{"compound": "α-cristobalite SiO2(101) with 4.9 single silanols per nm²", "system": "gain peak (mostly the antisymmetric C-H stretch of CH3 bonded to N) in the infrared difference spectrum (after less before, reacting groups only, field normal to the surface, 20 cm-1 line width) of the step Hf-O-H* + SiH(NMe2)3 → Hf-O-SiH(NMe2)2* + HNMe2 (earlier: HfCl4 binds at O-H and loses Cl as HCl, then H2O replaces the grafted group's Cl with OH, releasing HCl (three times)), 1.6 nm² cell", "method": "r2SCAN+rVV10", "remark": "not checked against measurements; the product may have lower forms", "infrared intensity gained (per cell, as that of one line of the same height) [km/mol]": 12}